Task: estimate the r²SCAN+rVV10 result for La-doped m-HfO2 (P21/c), 6.25 cat% La, with 1.56% compensating O vacancies (in-plane lattice fixed to the polar phase's (111) plane at +2% biaxial strain, most stable orientation of this phase, one Hf30La2O63 special quasirandom structure) (remark: not checked against measurements).
Answer: shortest edge length of the pseudo-cubic unit cell 4.973 Å, intermediate pseudocubic lattice constant 5.135 Å and longest pseudocubic lattice constant 5.321 Å

Task: estimate the RPBE + harmonic transition-state theory on rescaled r²SCAN geometries and vibrations result for hydrogen hopping between interstitial positions in NiSi (Pnma) (slowest axis [100], without tunneling correction) (remark: not checked against measurements).
Answer: log₁₀[D(100 °C)/(m² s⁻¹)] -11.5, log₁₀[D(400 °C)/(m² s⁻¹)] -9.0, log₁₀[D(800 °C)/(m² s⁻¹)] -7.9, diffusion E_a (local Arrhenius slope, 400 °C) 0.41 eV and log10 D_0 (D_0 in m²/s, T = 400 °C) -5.9

Task: estimate the RPBE result for YPd (Cmcm) (remark: not checked against measurements).
Answer: electron-phonon coupling parameter 0.254, transport e-ph coupling strength in the a direction, λ_tr,a 0.254, transport electron-phonon coupling constant λ_tr along b 0.261, transport electron-phonon coupling strength λ_tr for current along c 0.260 and ω_log 10.7 meV

Task: estimate the r²SCAN-D4//ωB97X-D3(BJ) result for gaseous SeF3 (name: selenium trifluoride) (remark: not checked against measurements).
Answer: vertical IP 11.01 eV, first adiabatic ionization energy 8.89 eV, VEA 2.34 eV and vertical detachment energy (VDE) of the anion 3.20 eV

Q: What does r²SCAN+rVV10 give for a surface Zr atom (bonded to 6 O, and to Cl of the adsorbate; 1.3 Å below the adsorbate-free surface's top heavy atom; one of 2 alike) beside reacted Cl2 (split into Cl (on O) and Cl (on Zr)) on bare monoclinic ZrO2(-111) (coverage 0.75 per nm²) (remark: other products may be lower)?
A: The minimum bond distance r_min(Zr–O) is 2.04 Å, the longest Zr–O bond length is 2.23 Å and the interatomic distance of the Zr-Cl bond (substrate to adsorbate) is 2.58 Å.

Task: estimate the r²SCAN+rVV10 result for the reaction O-SiH2I* + H → O-SiH2* + HI (ligand's removal by a hydrogen atom; following O-H* + SiH2I2 → O-SiH2I* + HI; the grafted Si is bonded to one O of the surface) on hydroxylated α-cristobalite SiO2(101) (single silanols, 4.9 OH/nm²) (computational cell spanning 1.63 nm^2).
Answer: ZPE contribution to ΔE_rxn (separated products relative to separated reactants) 0.07 eV

Q: What does LDA give for antipolar orthorhombic (Pbca) HfO2 with Al on 6.25% of the cation sites and compensating vacancies on 1.56% of the O sites (clamped to the polar phase's (111) plane at 0% biaxial strain, in its own lowest orientation, one quasi-random Hf30Al2O63 cell) (remark: not checked against measurements)?
A: The shortest edge length of the pseudo-cubic unit cell is 4.942 Å, the intermediate pseudocubic lattice constant is 4.977 Å and the longest pseudocubic lattice constant is 5.150 Å.

Q: What does DD-PBE0 on HSE06 geometries give for nitrogen on the oxygen site in bixbyite In2O3 (Ia-3) (charge +3, spin 1, about C1 symmetry, nucleus: O with 4 In at 2.06 to 2.30 Å, 3.22 Å from the atom with the most spin)?
A: The isotropic part of the ¹⁷O hyperfine tensor is -2.02 MHz, the electron–nuclear dipolar coupling constant T for ¹⁷O (A∥ = A_iso + 2T) is -2.07 MHz, the C_Q(¹⁷O) is -1.67 MHz and the site spin magnetisation (Voronoi-cell integration) is 0.022 electrons.

Task: estimate the r²SCAN+rVV10 result for HBr adsorbate on TiN(111) with a mixed O/O-H termination (2:1) that completely fills the next-layer N sites (molecular adsorption, coverage 1.08 nm⁻²) (remark: an idealized termination; at best metastable, as a reacted form is lower in r2SCAN+rVV10).
Answer: Bader net charge on the adsorbed molecule or its fragments 0.00 e and Δφ upon adsorption -0.21 eV

Q: What does RPBE ΔSCF on r²SCAN+rVV10 geometries give for a C atom (in CH; bonded to H, and to 3 Ir of the surface) of reacted CH2 (split into CH (on Ir) and H (on Ir)) on bare Ir(111) surface (at a coverage of 0.98/nm²) (remark: other products may be lower)?
A: The C 1s binding energy (referenced to the Fermi level, calibrated to one measured line) is 283.76 eV.

Q: What does PBE0-D3(BJ) give for the gas-phase reaction CuCl(py) → CuCl + pyridine (py: pyridine)?
A: The r(Cu-N), leaving ligand, reactant geometry is 1.881 Å, the total Wiberg-Mayer bond index to the leaving ligand is 0.34, the relaxed stretching force constant of the bond being broken is 187 N/m, the q_Bader(LG), reactant (LG = leaving group) is 0.12 e and the electronic dissociation energy to frozen fragments is 193 kJ/mol.

Q: What does LAK + Boltzmann transport with a constant relaxation time give for LiNi2Sn (Fm-3m) (crystal structure from r2SCAN) (remark: the same calculation in r2SCAN missed its lab check on Hall coefficients for a constant mean free path; the lattice has imaginary phonons at 295 K in one or more functionals)?
A: The ordinary Hall coefficient R_0 in the weak-field limit at 295 K (negative for electron-like carriers) is 0.494 ×10⁻¹⁰ m³/C.

Task: estimate the r²SCAN+rVV10 result for the band of the scissor of SiH2 bonded to two Si (one mode per cell) at the reacting site before the step Cl* + H* → HCl(g) (with both atoms from the first of two neighbouring top atoms that aren't dimerised (SiH-Cl and SiH-H); each site atom also has an outer H) on Si(001)-(2×1) surface terminated with hydrogen except at the reaction site (slab model with a cell area of 2.4 nm²).
Answer: harmonic frequency ω 905 1/cm and harmonic frequency with H replaced by D 653 1/cm

Q: What does r²SCAN give for Ga-substituted wurtzite Al0.67Sc0.33N (25% cation-site substitution) (zero external stress, single Al20Sc16Ga12N48 SQS cell, concerted ferroelectric switching via layered hexagonal geometry) (remark: the same calculation in r2SCAN+rVV10 missed its lab check; real films switch at far lower fields)?
A: The ideal coercive field from the steepest point of the switching energy profile, forward is 17.0 MV/cm and the ideal coercive field from the steepest point of the switching energy profile, backward is 17.6 MV/cm.

Task: estimate the r²SCAN on r²SCAN+rVV10 geometries result for the reaction Si-N + NH3 → Si-NH2 + H-N of one molecule with one Si-N bond in hydrogenated amorphous silicon carbonitride (SiCN:H) with 39% H (modelled as Si36N22C28H54) (mean over 3 typical bonds) (remark: barely checked against measurements; the glass is a bond-switching model; probably about 0.2 eV too low, to judge by coupled cluster on molecules; at some sites the attacked bond doesn't fully break; at some sites a higher saddle may lie on the way).
Answer: E(TS) − E(free molecule) − E(empty glass) 2.56 eV and activation barrier ΔE‡ referenced to the molecule's most stable precursor state at the bond 2.54 eV

Task: estimate the r²SCAN with semicore states result for an O atom (bonded to 1 Ga and 3 Zn at 1.85 to 2.16 Å) in amorphous In-Ga-Zn-O (In:Ga:Zn = 1:3:2) (undefected host, quenched structure no. 1) (remark: such values missed their lab check; a learned potential made the glass).
Answer: NQCC C_Q for ¹⁷O -2.43 MHz

Task: estimate the rev-vdW-DF2 result for the reaction CH3CC* + O* → CH2CC* + OH* on the Ni(111) surface (remark: this method missed its lab check).
Answer: activation energy relative to the separately adsorbed reactants 1.24 eV

Task: estimate the RPBE-D3//r²SCAN+rVV10 result for dicobalt hexacarbonyl tert-butylacetylene adsorbed on amorphous Al2O3 with 7.2 OH per nm² (molecular adsorption, coverage 0.45 nm⁻²) (remark: not checked against measurements; one small patch, and a learned potential made the glass; the surface is metastable, as it has a lower form).
Answer: E_ad (negative values indicate attraction to the surface) -1.06 eV

Q: What does ωB97M-V/SMD//B3LYP-D4 give for the aq. reaction producing GeF(SiH3)3 + H2 from HF + GeH(SiH3)3 (purely implicit solvation in pure water, undissociated molecules at 1 M) (remark: checked against only a few measurements; the continuum hydrates HF too weakly)?
A: The G(products) − G(reactants) at 25 °C is -15.0 kJ/mol and the electronic reaction energy ΔE is -9.3 kJ/mol.

Task: estimate the optB88-vdW//rev-vdW-DF2 result for the reaction Rh(C2H4)(acac)* → Rh(acac)* + C2H4* on Rh(211) (acac: acetylacetonate) (remark: the same calculation in rev-vdW-DF2 missed its lab check).
Answer: activation energy from the adsorbed reactant 0.42 eV

Q: What does r²SCAN+rVV10 give for a capacitor at V = 0 (film: wurtzite Al0.67Sc0.33N (0001), both electrodes: NbN (111) with Nb termination) (abrupt-interface single-domain slab with 8 cation planes, minority cations forming ordered zigzag chains, film lattice imposed in plane on NaCl-structure NbN, polarization directed toward higher plane numbers) (remark: not checked against measurements; the electrode is strained by up to 5.0%)?
A: The LDOS at E_F (cation plane 7) is 0.012 per eV per cation and the LDOS at E_F (cation plane 8) is 0.050 per eV per cation.

Task: estimate the r²SCAN result for Mg substituted at the Ta position in non-crystalline Ta2N (mean of the per-site values) (remark: a learned potential made the glass).
Answer: Q_B(Mg) 1.64 e, Bader atomic volume of Mg 5.0 Å³, Mg magmom 0.0 μB and minimum interatomic distance to Mg 2.08 Å

Q: What does r²SCAN+rVV10 on rev-vdW-DF2 geometries give for an ordered monolayer of the alkyne C6H10 (R-C≡CH → RCC* + ½ H2, R = butyl) on clean copper (111) surface (remark: not checked against measurements; a small difference, which magnifies errors)?
A: The ΔE_rxn per additional molecule for a coverage change from 3.64 to 4.55 nm⁻² (exothermic if negative) is -0.7 eV and the ΔE_rxn per additional molecule for a coverage change from 4.55 to 5.21 nm⁻² (exothermic if negative) is -1.5 eV.

Q: What does r²SCAN ΔSCF on r²SCAN+rVV10 geometries give for a C atom (in C4H10Ga; bonded to 3 H and C; C-C 1.52 Å) of reacted GaEt3 (split into C4H10Ga (on Mo) and C2H5 (on Mo)) on bare Mo(110) surface (at a coverage of 0.89/nm²) (remark: not checked against measurements; other products may be lower)?
A: The C 1s XPS chemical shift from C bound to 3 H and one C in gas-phase Ga(C2H5)3, with the work function of the surface before adsorption added is -1.03 eV, the initial-state part of the C 1s shift (relative to C bonded to 3 H and C in gaseous GaEt3, after adding the adsorbate-free surface's work function) is 1.22 eV and the final-state (screening) part of the C 1s shift (relative to C bonded to 3 H and C in gaseous GaEt3, after adding the adsorbate-free surface's work function) is -2.25 eV.